{"formula": "V₂MoTe₆", "sg": "C2/m, no. 12", "case": "-2.25% strain along the [010] axis, no transverse cell relaxation", "xc": "DFT-r2SCAN", "D(E) averaged from about 0.2 eV below to about 0.2 eV above E_F [states/eV per atom]": 0.376}
{"formula": "ordered Si₀.₅Sn₀.₅", "sg": "R3̄m, no. 166", "case": "+1% strain along the [0001] axis, no transverse cell relaxation", "xc": "DFT-PBEsol", "D(E) averaged from about 0.2 eV below to about 0.2 eV above E_F [states/eV per atom]": 0.263, "mean Fermi velocity ⟨v_F⟩ [10⁵ m/s]": 4.856, "strain energy E_s [meV atom⁻¹]": 0.823, "σ_uniaxial (tensile > 0) [GPa]": 1.137}
{"formula": "Ti₄Fe", "sg": "I4/m, no. 87", "xc": "rev-vdW-DF2", "volume per atom [Å³ per atom]": 15.0}
{"formula": "Rh₂CuInB", "sg": "P4/mmm, no. 123", "xc": "MACE-MPA-0 (machine-learned potential)", "E_f [eV atom⁻¹]": -0.31}